DFT results

Ba2Ho(BO3)2Cl (P21/m) / r2SCAN+rVV10, without spin-orbit coupling, averaged at 300 K, over all directions / mean hole mass 3.30 mₑ
RaTiO3 (R3m) / r2SCAN+rVV10, averaged at 300 K / mean hole mass 2.64 mₑ
Cd3Zn8SnTe12 (P1, triclinic) / r2SCAN, averaged at 300 K, over all directions / mean hole mass 0.59 mₑ
wurtzite-derived Zn3WN4 / r2SCAN, averaged at 300 K, over all directions / mean hole mass 1.55 mₑ
hexagonal InGaO3 / r2SCAN+rVV10, averaged at 300 K / mean hole mass 2.61 mₑ
rubidium aluminate (Fd-3m, cubic) / r2SCAN+rVV10, averaged at 300 K / mean hole mass 1.99 mₑ
CsSmO2 (P63/mmc) / r2SCAN, averaged at 300 K, over all directions / mean hole mass 2.60 mₑ
tetragonal zircon BiVO4 (I41/amd) / r2SCAN+rVV10, without spin-orbit coupling, averaged at 300 K, over all directions / mean hole mass 0.84 mₑ
margarosanite (Ca2PbSi3O9) / r2SCAN+rVV10, averaged at 300 K / mean hole mass 5.81 mₑ
Cd3BeS4 (I-42m, tetragonal) / r2SCAN, averaged at 300 K, over all directions / mean hole mass 0.87 mₑ
CdBe2Se3 (Fdd2, orthorhombic) / r2SCAN+rVV10, averaged at 300 K / mean hole mass 0.71 mₑ
ZnBeSi2N4 (Pc) / r2SCAN, averaged at 300 K, over all directions / mean hole mass 1.46 mₑ
Rb3ScV2O8 (P-3m1, trigonal) / r2SCAN+rVV10, averaged at 300 K / mean hole mass 3.30 mₑ
Sr2DyRuO6 (C2/m, monoclinic) / r2SCAN+rVV10, without spin-orbit coupling, averaged at 300 K, over all directions / mean hole mass 3.97 mₑ
KSbO3 (R-3) / r2SCAN, averaged at 300 K, over all directions / mean hole mass 8.36 mₑ
melilite-type Ba2CdGe2O7 / r2SCAN+rVV10, averaged at 300 K / mean hole mass 4.32 mₑ